Crystal; System; Functional; Remark; ε_vert(0 → -1) − E_VBM of 4H-SiC [eV]; Franck-Condon shift in the final state of the 0 → -1 charge transition [eV]; ε_vert(-1 → 0) − E_VBM of 4H-SiC [eV]; Franck-Condon shift in the final state of the -1 → 0 charge transition [eV]; Configuration-coordinate difference ΔQ between the 0 and -1 charge states [amu^½ Å]
C dangling bond back-bonded to three Si atoms near the interface of SiO2 on the polar faces of 4H-SiC (model 2); distance from interface 2 1.0 Å, within 4H-SiC, (000-1) C-face in contact with SiO2; DFT-HSE06; "one site in one model; this method failed its lab check"; 2.16; 0.58; 1.00; 0.58; 1.5